DFT results

[PBEsol] tetragonal Ba2OsP2 in I4/mmm, #139, P = 2 GPa (remark: doubtful: the average over energy may be far from the value at the Fermi level itself, and can even change the other way): mean density of states in a window of roughly ±0.2 eV centred on E_F = 0.470 states/eV per atom, spin polarisation of the electronic states near the Fermi level = -32.04 %
[HSE06] tetragonal Hf2Ge in I4/mcm, #140, +1.5% uniaxial deformation along [001] (remark: doubtful): mean density of states in a window of roughly ±0.2 eV centred on E_F = 0.361 states/eV per atom
[r2SCAN+SOC] ZrRuFeAl in F-43m: mean density of states in a window of roughly ±0.2 eV centred on E_F = 0.895 states/eV per atom, largest atomic spin magnetic moment = 1.121 μ_B, maximum absolute m_orb over all atomic sites = 0.056 μ_B
[HSE06] Sc3Ti2N4 in R-3m, on the lattice of Sc3Zr2N4: mean density of states in a window of roughly ±0.2 eV centred on E_F = 0.305 states/eV per atom
[HSE06] PtSi4 in Ccce: mean density of states in a window of roughly ±0.2 eV centred on E_F = 0.054 states/eV per atom
[SOGGA] RhPt5Cu4 in P4/mmm: mean density of states in a window of roughly ±0.2 eV centred on E_F = 1.192 states/eV per atom
[LDA] ScTiCoIn in P4mm: mean density of states in a window of roughly ±0.2 eV centred on E_F = 1.075 states/eV per atom, ⟨v_F⟩ = 2.242 10⁵ m/s
[r2SCAN] hexagonal V3Ir3Ge2Si in P-62m, #189: mean density of states in a window of roughly ±0.2 eV centred on E_F = 0.334 states/eV per atom, spin polarisation of the electronic states near the Fermi level = 1.62 %, largest atomic spin magnetic moment = 1.804 μ_B
[OFR2] cubic W3Sn in Pm-3n, #223: mean density of states in a window of roughly ±0.2 eV centred on E_F = 0.500 states/eV per atom
[AM05] tetragonal PbZn4Te5 in I4/mmm, #139: mean density of states in a window of roughly ±0.2 eV centred on E_F = 0.374 states/eV per atom
[PBEsol] AgCo4 in I4/m, on the lattice of RhCo4 (remark: doubtful): mean density of states in a window of roughly ±0.2 eV centred on E_F = 0.927 states/eV per atom, spin polarisation of the electronic states near the Fermi level = -67.21 %
[MS-B86bl] tetragonal YTi2Ru3 in P4/mmm, #123: mean density of states in a window of roughly ±0.2 eV centred on E_F = 0.348 states/eV per atom